Task: estimate the WC result for CsSn2PCl6 (P4/mmm).
Answer: DOS within ~0.2 eV of E_F 1.445 states/eV per atom

Task: estimate the DFT (PBEsol) result for a sheet of Zr2HfSnTe8 (-0.8% biaxial strain in its plane) (remark: doubtful).
Answer: DOS within ~0.2 eV of E_F 0.307 states/eV per atom